When orthorhombic ordered Ba<sub>0.5</sub>Sr<sub>0.5</sub>HfO<sub>3</sub> (Imm2, No. 44) is calculated with MACE-MPA-0 (machine-learned potential), the heat of formation is -3.53 eV atom⁻¹.

We ran DFT (PBEsol) on orthorhombic CoCuSn<sub>8</sub> (C222, No. 21) and found that its heat of formation is -0.07 eV atom⁻¹.

We ran DFT (PBEsol) on rhombohedral CoPtGe<sub>2</sub>Si<sub>2</sub> (R-3m, No. 166) and found that its heat of formation is -0.40 eV atom⁻¹.

We ran WC on trigonal ordered AsGa<sub>0.5</sub>Al<sub>0.5</sub>N<sub>2</sub> (P3m1, No. 156) (remark: doubtful: it includes the strain energy of another functional's geometry) and found that its heat of formation is 0.00 eV atom⁻¹.

We ran DFT (r2SCAN) on orthorhombic BiPb<sub>2</sub>TaO<sub>6</sub> (Pmm2, No. 25) (remark: doubtful: it includes the strain energy of another functional's geometry) and found that its heat of formation is -1.88 eV atom⁻¹.

We ran DFT (PBEsol) on tetragonal MnCo<sub>4</sub>Ni<sub>3</sub> (P-4m2, No. 115) and found that its heat of formation is 0.02 eV atom⁻¹.

When monoclinic Hf<sub>3</sub>CN<sub>2</sub> (C2/m, No. 12) is calculated with DFT (r2SCAN), the heat of formation is -1.78 eV atom⁻¹.

When orthorhombic GaAlNSb (Pmm2, No. 25) is calculated with DFT-LDA (remark: doubtful: it includes the strain energy of another functional's geometry), the heat of formation is -0.27 eV atom⁻¹.